Computed values

## NbSi2 (P6_222), B bound to the Nb vacancy, B adjacent to 4 Si
r²SCAN results
nearest B–Si separation: 1.99 Å
B distance to the closest unrelaxed Si site (occupied sites only): 1.67 Å
shortest B–V_Nb distance: 2.7 Å

## bare β-Si3N4(10-10), surface N atom (bonded to 3 Si; 2.1 Å below the adsorbate-free surface's top heavy atom) beside reacted AlMe3 (split into CH3Al (on N) and 2 × CH3 (on Si)), coverage 0.76 per nm²
r2SCAN+rVV10 results
remark: other products may be lower
min. N-Si bond distance: 1.71 Å
maximum N–Si bond length: 1.74 Å

## wurtzite BeO, cerium atom occupying a beryllium lattice site
DD-RSH-CAM results
remark: not checked against measurements
zero-phonon line energy E_ZPL for capture of an electron by the defect with charge +2: 7.45 eV
Franck–Condon relaxation energy on electron trapping by the +2 charge state: 1.21 eV
avg. phonon energy (e⁻ capture at q = +2): 108 meV
lower limit of the Huang-Rhys parameter for electron capture at q = +2: 11.2
classical barrier height E_b for radiationless electron capture at defect charge +2: 8.01 eV
peak photon energy emitted if electron capture by the +2 charge state is radiative: 6.23 eV

## clean AlN(10-10), surface Al atom (bonded to 3 N, and to C of the adsorbate; level with the adsorbate-free surface's top heavy atom) beside intact adsorbed CF2, surface concentration Γ = 1.08 nm⁻²
HSE06 ΔSCF on r2SCAN+rVV10 geometries results
remark: its lab check passed, but had no case like this; its calibration, in a metal, may not carry over; at best metastable, as a reacted form is lower
Al 2p3/2 core ionization energy (relative to the vacuum level of the surface with no adsorbate, calibrated using one experimental peak): 77.44 eV

## amorphous InGaZnO4 (a-InGaZnO4), O atom (bonded to 2 In, 1 Ga and 1 Zn; to 3 In and 1 Zn without the defect; 3.80 Å from the defect) at an O vacancy with one H 3.5 Å away (charge -1; as H on metal; the missing O was bonded to 3 In and 1 Zn; the metals nearest to the vacant site are Zn at 1.5 Å, Zn at 1.7 Å, Zn at 1.8 Å, Zn at 2.4 Å and Zn at 3.2 Å)
r²SCAN results
remark: not checked against measurements; a learned potential made the glass; metals trap two of the electrons, and in HSE06 such forms are almost never as stable as charge +1; includes a lasting rearrangement of the glass; without the cell's charged background, about 0.2 eV higher per unit of positive charge; with the core hole its sign may differ
initial-state ΔBE(O 1s) vs. the O mean in the defect-free film: -0.38 eV
initial-state oxygen 1s core-electron binding energy minus that of the same atom without the defect: -0.25 eV

## slab model of the monoclinic HfO2 (001) surface (P21/c, free-standing, 6 cation layers), 2×1 cell, bare, 1 Ca and 1 V_O per 53 Å² cell with Ca substituted for Hf, dopants in the middle layers
r2SCAN+rVV10 results
remark: not checked against measurements; the k-mesh can miss a band edge
surface ionization potential on the side where the vacuum level lies higher: 7.41 eV
ionisation energy on the lower-vacuum-level side: 7.13 eV
electron affinity χ on the side with the higher vacuum level: 3.69 eV
lower-vacuum-level-side electron affinity: 3.41 eV
theoretical bandgap energy (counting any surface states): 3.72 eV

## Cu (Fm-3m), randomly placed Ir atoms on Cu sites, 2.9 per 100 lattice sites
GGA-PBEsol results
D_calc: 9.79 g/cm^3
volume dilatation referred to a perfect lattice of as many sites (uncertain by no less than 0.5 percentage points): 1.3 %

## amorphous indium zinc oxide with an atomic In:Zn ratio of 1:2, O atom (of a hydroxyl; neighbours Zn at 1.88 Å (which has 4 O), In at 2.13 Å (5 O); H at 1.016 Å; 1.02 Å from the defect) at interstitial H (charge +1; as a hydroxyl; nearest metals Zn at 2.3 Å, In at 2.7 Å, Zn at 2.8 Å, In at 2.9 Å and Zn at 3.0 Å)
LAK with a full core hole on r2SCAN geometries results
remark: such values missed their lab check; a learned potential made the glass; includes a lasting rearrangement of the glass
E_onset(with defect) − E_onset(without defect) for the same atom's O K-edge absorption: 1.22 eV
shift of the intensity-weighted mean energy of the O K-edge absorption vs. the same atom with the defect absent: 0.79 eV

## wurtzite CdS, space group P6₃mc (No. 186), doped with Al at 1.39% of the Cd sites (2.8×10^20 cm^-3), periodically repeated neutral impurity, at the pure host's r2SCAN+rVV10 lattice constants, SOC not included
r²SCAN results
remark: not checked against measurements
theoretical band gap E_g of the undoped host: 1.659 eV

## hydroxylated α-cristobalite SiO2(101) (single silanols, 4.9 OH/nm²), loss peak (mostly the O-H stretch of weakly hydrogen-bonded OH bonded to Si; the lower in wavenumber of 2 such) in the infrared difference spectrum (after less before, reacting groups only, field normal to the surface, 20 cm-1 line width) of the step O-H* + Ir(MeCp)(chd) → O-Ir(chd)* + MeCpH (chd = 1,3-cyclohexadiene), A_cell = 1.6 nm²
r2SCAN+rVV10 results
remark: such values missed their lab check in r2SCAN+rVV10; the product may have lower forms
wave number (harmonic): 3697 cm-1

## Sn on Ta's site in amorphous Ir45Ta55, mean over sites
PBEsol on r2SCAN geometries results
remark: not checked against measurements; a learned potential made the glass; only 2 sites gave a value
substitutional energy with respect to bulk tin and bulk tantalum: 0.84 eV

## oxygen vacancy near the a-Al2O3/a-SiO2 interface, in the amorphous SiO2, 0.5 Å away from interface 1
HSE results
remark: one site in one model; includes a wider rearrangement of the stack; this method missed its lab check
(+2/0) charge transition level above the VBM of amorphous Al2O3: 2.48 eV